DFT results

r2SCAN+rVV10 predicts that rutile-structured TiO₂ with 1 gadolinium substituted for titanium and 1 interstitially incorporated hydrogen per 16 formula units (lowest arrangement found, stress-free, space group P1) (remark: not checked against measurements; the rutile cell can't hold a distortion that may lower it) has a mean titanium–ligand distance of 1.950 Å, a min. Ti bond length of 1.838 Å, an ECoN(Ti) of 5.7, a maximum Ti displacement from the ideal position of 0.22 Å, a mean gadolinium–ligand distance of 2.221 Å and a min. Gd bond length of 2.175 Å.

r2SCAN+rVV10 gives polar orthorhombic (Pca21) ZrO2 with Ti on 12.5% of the cation sites ((111) film at -2% biaxial strain, one quasi-random Zr28Ti4O64 cell) a mean Ti bond length of 2.016 Å.

r2SCAN+rVV10 gives TiO₂ in the rutile structure with Ti partially replaced by Sc and Mo (2 and 1, respectively, in 16 formula units) (lowest arrangement found, stress-free, space group Fmm2) (remark: not checked against measurements; the rutile cell can't hold a distortion that may lower it; functionals give different space groups) a mean titanium–ligand distance of 1.955 Å, a min. Ti bond length of 1.829 Å, an ECoN(Ti) of 5.8, a maximum Ti displacement from the ideal position of 0.14 Å, a mean scandium–ligand distance of 2.058 Å and a min. Sc bond length of 2.032 Å.

r2SCAN+rVV10 gives rutile TiO2 with 2 In for Ti and 1 W for Ti in 16 formula units (lowest arrangement found, stress-free, space group P1) (remark: not checked against measurements; the rutile cell can't hold a distortion that may lower it) a mean titanium–ligand distance of 1.949 Å, a min. Ti bond length of 1.840 Å, an ECoN(Ti) of 5.7, a maximum Ti displacement from the ideal position of 0.17 Å, a mean indium–ligand distance of 2.125 Å and a min. In bond length of 2.107 Å.